DFT results

Calculations on orthorhombic SrO₃ (space group Aea2) with r2SCAN yield a Sr RMS displacement per axis at 0 K of 0.044 angstrom and an O RMS displacement per axis at 0 K of 0.067 angstrom. Calculations on Mg2GaSbN4 (space group Pmn21) with r2SCAN yield a Mg RMS displacement per axis at 0 K of 0.049 angstrom, a Ga RMS displacement per axis at 0 K of 0.036 angstrom, a Sb RMS displacement per axis at 0 K of 0.030 angstrom and a N RMS displacement per axis at 0 K of 0.052 angstrom. With r2SCAN, we obtain for tetragonal Li₄SrN₂ (space group I4₁/amd) a Li RMS displacement per axis at 0 K of 0.084 angstrom, a Sr RMS displacement per axis at 0 K of 0.042 angstrom and a N RMS displacement per axis at 0 K of 0.063 angstrom. Calculations on Nd2Tc2O7 (space group Fd-3m) with r2SCAN yield a Nd RMS displacement per axis at 0 K of 0.034 angstrom, a Tc RMS displacement per axis at 0 K of 0.030 angstrom and an O RMS displacement per axis at 0 K of 0.055 angstrom. Calculations on K2NiF4-type Ca2SiO4 (space group I4/mmm) with r2SCAN yield a Ca RMS displacement per axis at 0 K of 0.044 angstrom, a Si RMS displacement per axis at 0 K of 0.039 angstrom and an O RMS displacement per axis at 0 K of 0.053 angstrom. With r2SCAN, we obtain for AgCuIn2S4 (space group I-4) an Ag RMS displacement per axis at 0 K of 0.054 angstrom, a Cu RMS displacement per axis at 0 K of 0.056 angstrom, an In RMS displacement per axis at 0 K of 0.042 angstrom and a S RMS displacement per axis at 0 K of 0.053 angstrom. With r2SCAN+rVV10, we obtain for CsRbZnBr4 (space group P21/m) a Cs RMS displacement per axis at 0 K of 0.056 angstrom, a Rb RMS displacement per axis at 0 K of 0.060 angstrom, a Zn RMS displacement per axis at 0 K of 0.053 angstrom and a Br RMS displacement per axis at 0 K of 0.060 angstrom. With r2SCAN, we obtain for beta-zinc orthoarsenite a Zn RMS displacement per axis at 0 K of 0.046 angstrom, an As RMS displacement per axis at 0 K of 0.041 angstrom and an O RMS displacement per axis at 0 K of 0.063 angstrom. With r2SCAN, we obtain for BaCuSF (space group P4/nmm) a Ba RMS displacement per axis at 0 K of 0.037 angstrom, a Cu RMS displacement per axis at 0 K of 0.061 angstrom, a S RMS displacement per axis at 0 K of 0.054 angstrom and a F RMS displacement per axis at 0 K of 0.064 angstrom. With r2SCAN+rVV10, we obtain for Tl2MnGeTe4 (space group I-42m) a Tl RMS displacement per axis at 0 K of 0.051 angstrom, a Mn RMS displacement per axis at 0 K of 0.056 angstrom, a Ge RMS displacement per axis at 0 K of 0.045 angstrom and a Te RMS displacement per axis at 0 K of 0.044 angstrom. Calculations on rhombohedral NaDySe₂ (space group R3̄m) with r2SCAN+rVV10 yield a Na RMS displacement per axis at 0 K of 0.072 angstrom, a Dy RMS displacement per axis at 0 K of 0.035 angstrom and a Se RMS displacement per axis at 0 K of 0.042 angstrom. Calculations on Ca3Al2As4 (space group Pnnm) with r2SCAN yield a Ca RMS displacement per axis at 0 K of 0.054 angstrom, an Al RMS displacement per axis at 0 K of 0.052 angstrom and an As RMS displacement per axis at 0 K of 0.042 angstrom. Calculations on orthorhombic Mg₂BN₂Cl (space group Pbca) with r2SCAN yield a Mg RMS displacement per axis at 0 K of 0.059 angstrom, a B RMS displacement per axis at 0 K of 0.059 angstrom, a N RMS displacement per axis at 0 K of 0.057 angstrom and a Cl RMS displacement per axis at 0 K of 0.059 angstrom. Calculations on cubic trimolybdenum heptaantimonide (Mo₃Sb₇) (space group Im3̄m) with r2SCAN yield a Mo RMS displacement per axis at 0 K of 0.033 angstrom and a Sb RMS displacement per axis at 0 K of 0.037 angstrom. With r2SCAN+rVV10, we obtain for orthorhombic Rb₂CoS₂ (space group Ibam) a Rb RMS displacement per axis at 0 K of 0.054 angstrom, a Co RMS displacement per axis at 0 K of 0.049 angstrom and a S RMS displacement per axis at 0 K of 0.059 angstrom. With r2SCAN+rVV10, we obtain for orthorhombic Ba₄TeS₃ (space group Cmmm) a Ba RMS displacement per axis at 0 K of 0.041 angstrom, a Te RMS displacement per axis at 0 K of 0.040 angstrom and a S RMS displacement per axis at 0 K of 0.059 angstrom.